Computed values

Calculations on the gas-phase reaction Pt(CH3)3Cp → Pt(CH3)2Cp + CH3 with optB88-vdW//PBE0-D3(BJ) (remark: not checked against measurements) yield a molar reaction enthalpy at 298 K of 213.5 kJ mol⁻¹.
Calculations on silicon at an interstitial site in zinc-blende BP (F-43m) with hybrid DFT (HSE06) (remark: a lower state may be missing; a charge may not be stable; this method missed its lab check on levels) yield a zero-phonon line energy E_ZPL for capture of an electron by the defect with charge +1 of 1.19 eV, a relaxation energy for electron capture in charge state +1 of 0.07 eV, a vertical emission energy for radiative electron capture by the +1 state of 1.12 eV and an emission FWHM at 300 K for electron capture in charge state +1 of 0.14 eV.
Calculations on Al(CH3)Cl2 adsorbed on the Rh (111) facet with RPBE//rev-vdW-DF2 (remark: the same calculation in rev-vdW-DF2 missed its lab check on binding energies) yield an adsorption free energy in the harmonic approximation at 200 °C and 10 Pa of 0.46 eV, an adsorption free energy in the harmonic approximation at 300 °C and 10 Pa of 0.72 eV and an adsorption free energy in the harmonic approximation at 400 °C and 10 Pa of 0.98 eV.
Calculations on the surface reaction CH3CC_ads → CH2CC_ads + H_ads on single-crystal Ni(111) with rev-vdW-DF2 yield a C-H bond length in the transition state (breaking bond) of 1.58 Å, a magnitude of the imaginary frequency at the transition state in the rigid-slab approximation of 988 cm^-1, a Bader charge on the adsorbate in the transition state (net) of -0.67 e and an E_ZPE(TS) − E_ZPE(IS) of -0.16 eV.
Calculations on the surface of amorphous InGaZnO4, initially clean, on which O atoms at an areal density of 7.7 nm⁻² have each been replaced with 2 Cl (1.16 nm² cell) with r2SCAN+rVV10 (remark: a rebuilt layer, which a real surface needn't reach; one patch of a glass that a learned potential made) yield an initial mean Bader charge of surface Zn later bonded to 2 added Cl of 1.29 e, a mean QTAIM (Bader) atomic charge of surface Zn in the modified surface, 2 added Cl attached of 1.26 e, a mean Zn–O back-bond length before modification, for back bonds that stay intact, surface Zn bonded to 2 of the added Cl of 1.969 Å and a d_bb(Zn–O), mean over intact back bonds, after modification, surface Zn bonded to 2 added Cl of 1.950 Å.
Calculations on aqueous [MoO2(C6H4NO2)(OH)(H2O)] (distorted octahedral, singlet, ligand bound by 1 carboxyl O and 1 ring N; ligand, in any protonation state: picolinate) with ωB97M-V/SMD//B3LYP-D4 with no outer waters yield an ε_HOMO of -10.209 eV, an E_LUMO (possibly a diffuse state) of -0.394 eV, an implicit solvation energy of -140.0 kJ mol⁻¹ and a μ of 16.47 D.
Calculations on the reaction [C6H6N]* + AlMe3 → Me* + [C6H6N]AlMe2* (AlMe3 = trimethylaluminium) at a full inhibitor layer of aniline (bound by aniline → C6H6N* + ½ H2; 1.9 per nm²) on clean Ru(0001) (1.57 nm² cell) with r2SCAN+rVV10 (remark: not checked against measurements; a higher saddle may lie on the way; from a constrained structure, not a true saddle) yield an E_TS − E(separated reactants) of -1.17 eV and an activation barrier from the adsorbed state of 0.40 eV.
With PBEsol ΔSCF on r2SCAN+rVV10 geometries, we obtain for a Cl atom (bonded to 3 Mo of the surface; one of 3 alike) of reacted InCl3 (split into In (on Mo) and 3 × Cl (on Mo)) on bare Mo(110) (coverage 0.89 per nm²) (remark: not checked against measurements; other products may be lower) a BE(Cl 2p3/2) + Φ(adsorbate-free surface) − BE(Cl 2p3/2, Cl bonded to In in InCl3 gas) of -1.80 eV.